formula	system	theory	remark	highest harmonic vibrational frequency of H [cm^-1]	net Bader charge of H [e]
hydrogen interstitial (H_i) in amorphous In-Sn oxide with In:Sn = 9:1	-1 charge state, H–In bond lengths 1.74 Å and 1.89 Å, shortest H···O distance 2.30 Å	DFT (r2SCAN)	a learned potential made the glass; this method's wavenumbers just missed their lab check	1930	-0.43
H-occupied O vacancy in amorphous In-Ta oxide with In:Ta = 5:1	-1 charge state, H–In bond lengths 1.90 Å and 2.02 Å, shortest H···O distance 2.55 Å	DFT (r2SCAN)	a learned potential made the glass; this method's wavenumbers just missed their lab check	1359	-0.49